Zr₃SiO₈ in Cmmm, no. 65, V_O⁰ defect (next to 3 Zr), 24-atom supercell, referenced to the pure elements by PBE (remark: doubtful: it includes the strain energy of another functional's geometry) => E_f 6.06 eV
MgCdZnS₃ in P3m1, no. 156, Mg_Zn⁰ defect, 24-atom supercell, referenced to the pure elements by LDA (remark: doubtful: it includes the strain energy of another functional's geometry) => E_f -1.17 eV
Al₇GaP₄As₄ in Pmm2, no. 25, As_P⁰ defect (next to 4 Al), 32-atom supercell, referenced to the pure elements by SevenNet-l3i5+D3(BJ) (machine-learned potential) => E_f 0.29 eV
ZrMoPt₄Si₆ in Pm, no. 6, Ptᵢ⁰ defect, 24-atom supercell, referenced to the pure elements by PBEsol => E_f 1.62 eV